{"formula": "Na2HgSiS4", "sg": "I-4", "xc": "HSE06", "theoretical lowest direct bandgap [eV]": 3.51, "theoretical band gap including spin-orbit coupling [eV]": 3.20}
{"formula": "Al2WO6", "sg": "P-31m", "xc": "HSE06", "theoretical lowest direct bandgap [eV]": 4.27, "theoretical band gap including spin-orbit coupling [eV]": 3.71}